Crystal & Case & Method & Remark & Result \\
\hline
a (101) superlattice of rutile TiO2 and SiO2 & 1 and 3 cation planes in turn, stress-free, space group P21, the ideal rutile cell's axes & r²SCAN+rVV10 & not checked against measurements; functionals disagree on how polar it is; the cell is polar, so this may be a frozen ferroelectric's response; undoped rutile TiO2 comes out much too soft & ionic dipole moment per unit volume from formal charges 2.5 μC/cm² \\
amorphous InGaZnO4 of low density (5.24 g/cm³) & O atom (bonded to 1 In, 1 Ga and 2 Zn at 1.94 to 2.20 Å), defect-free, quenched sample 7 & LAK on r²SCAN geometries & such values missed their lab check; a learned potential made the glass & ¹⁷O quadrupolar coupling constant C_Q 2.60 MHz \\